Simulation summary

NbWS3Se [No. 156], Zr_Nb center, substitution level 1/4
functional: LDA
electronic density of states near the Fermi level (within about 0.4 eV): 0.374 states/eV per atom

CuZnS2 [P3m1], neutral Zn-on-Cu antisite, under +2% of biaxial strain in the (0001) plane, 36-atom cell, from the pure elements
functional: r²SCAN
formation enthalpy: -1.43 eV

PbSnS2 (lead tin sulfide) [No. 166], (11-20) face, 8.4 Å thick layer
functional: HSEsol
calculated bandgap energy: 1.66 eV
experimental value: bulk PbSnS2 (Pnma): optical gap 1.05 eV

Nb2SC MAX phase [No. 194], neutral V_Nb center, supercell size: 32 atoms
functional: PBEsol
average outward movement of the atoms coordinating the defect site: -0.042 angstrom
maximum change in position of a host atom: 0.088 angstrom